Calculations on rhombohedral KGeBr<sub>3</sub> (R3c) with r2SCAN+rVV10 yield an electron large-polaron effective mass of 1.568 m_e, a Fröhlich polaron mass for holes of 0.361 m_e, an electron Fröhlich coupling constant α of 3.46, a binding energy of the large electron polaron of 77.5 meV, a Fröhlich coupling constant for holes of 1.94 and a large-polaron binding energy E<sub>p</sub> (holes) of 42.0 meV.
With HSE06, we obtain for rhombohedral Cd<sub>2</sub>Sr<sub>2</sub>P<sub>2</sub>Te (R-3m) a calculated bandgap energy of 1.56 eV.
Calculations on LuY3Te4 (Pm-3m) with r2SCAN yield a cell volume per atom of 28.8 Å³ per atom.
Calculations on Ag2SrSiS4 (I-42m) with r2SCAN yield a maximum eigenvalue of the hole effective-mass tensor of 0.841 m_e and a splitting between the top two valence bands at the VBM of 1.68 eV.
Calculations on tetragonal Sn<sub>2</sub>AlPt<sub>2</sub> (P-4m2) with PBEsol yield a total magnetic moment per atom of 0.00 Bohr magnetons per atom.
Calculations on hexagonal Be<sub>2</sub>Li<sub>4</sub>GeSi (P-6m2) with r2SCAN yield a mass per unit volume of 2.16 g/cm^3, an E<sub>compound</sub> − E<sub>competing</sub> phases of 0 meV atom⁻¹, an energy of cohesion of 3.07 eV/atom and an electronic DOS g(E<sub>F</sub>) of 0.09 per eV per atom.
Calculations on cubic AgRb<sub>2</sub>AsCl<sub>6</sub> (Fm-3m) with r2SCAN+rVV10 yield a DOS effective mass of electrons m<sub>de</sub> of 0.89 m_e, a smallest principal value of the conduction-band effective mass tensor of 0.36 m_e, a heaviest principal electron mass of 0.36 m_e, an interband spacing to the next-higher band at the electron band edge of 2.34 eV, a hole density-of-states effective mass of 1.04 m_e and a lowest hole effective mass in any crystal direction of 0.39 m_e.
With HSE06, we obtain for tetragonal HgSrCs<sub>2</sub>Br<sub>6</sub> (I4/m) a calculated minimum direct energy gap of 3.55 eV.